DFT results

ωB97M-V/SMD//B3LYP-D4 predicts that the first intermediate in the aqueous cleavage of the In-O bond of In(OH)2(H2O)-OSi(OH)3 (a cluster model of a silicate of In) by HCl (3 further explicit waters, etchant at 1 mol/L, its parts already together, a path on which the metal first binds the new group; at this point: with the bond whole and a new group other than water on the metal) has a In-O Wiberg bond order (bond to the leaving group) of 0.41, an intrinsic atomic orbital charge on the central In of 1.45 e, an intrinsic atomic orbital charge on the leaving O of -1.05 e and a In-Cl Wiberg bond order (new bond) of 0.66. r2SCAN+rVV10 gives the removal of one surface atom as NH3(g) on AlN(0001), with three F for every four top Al atoms, after adsorbing 6.0 HF per nm² (1.00 nm² cell) (remark: not checked against measurements; a rebuilt layer, which a real surface needn't reach; an upper bound; the polar slab has an unscreened field) a removal energy (at the easiest site found, with any ligands taken from the surface) of 2.33 eV. PBEsol gives the band of the antisymmetric N-H stretch of NH2 bonded to Ge (one mode per cell) at the reacting site after the step NH3(g) → NH2* + H* (at neighbouring atoms of two dimers in one row (bare Ge and bare Ge)) on clean Si(001)-(2×1) surface (cell area 2.4 nm²) (remark: not checked against measurements; the product may have lower forms) an infrared intensity (per cell, field normal to the surface) of 2.7 km/mol. PBEsol ΔSCF on r2SCAN+rVV10 geometries predicts that an O atom (bonded to C, and to Zr of the surface; one of 2 alike) of intact adsorbed CO2 on bare m-ZrO2(-111) surface (adsorbed at an areal density of 0.75/nm²) (remark: not checked against measurements) has a core-level O 1s binding-energy shift (relative to O bonded to C in gaseous CO2) of -4.90 eV.